First-principles data

- low-density a-InGaZnO4 (ρ = 4.75 g/cm³), O atom (bonded to 1 In, 1 Ga and 1 Zn; 3.66 Å from the defect) at interstitial H (charge -1; as a hydroxyl; nearest metals Ga at 2.4 Å, Zn at 2.6 Å, In at 2.8 Å, Zn at 3.3 Å and Zn at 3.4 Å): LAK on r²SCAN geometries (remark: such values missed their lab check; a learned potential made the glass; metals trap two of the electrons, and in HSE06 such forms are almost never as stable as charge +1; includes a lasting rearrangement of the glass) ¹⁷O QCC (C_Q) 4.41 MHz
- a-InGaZnO (In:Ga:Zn = 3:1:2), O atom (bonded to 1 In, 1 Ga and 1 Zn; 3.82 Å from the defect) at an O vacancy (charge +2; the missing O was bonded to 3 In and 1 Ga; nearest metals Ga at 2.2 Å, In at 2.3 Å, In at 2.4 Å, In at 2.5 Å and Zn at 3.2 Å): DFT (r2SCAN) (remark: such values missed their lab check; a learned potential made the glass) ¹⁷O QCC (C_Q) 4.03 MHz, η_Q 0.67
- amorphous In-Ga-Zn oxide (In:Ga:Zn = 2:2:1), O atom (bonded to 1 Ga and 2 Zn; 3.39 Å from the defect) at interstitial H (charge -1; as H on metal; nearest metals Zn at 1.7 Å, Ga at 1.7 Å, Ga at 3.1 Å, Ga at 3.4 Å and Zn at 3.5 Å): LAK on r²SCAN geometries (remark: such values missed their lab check; a learned potential made the glass; usually not the lowest form at this charge) ¹⁷O QCC (C_Q) 3.53 MHz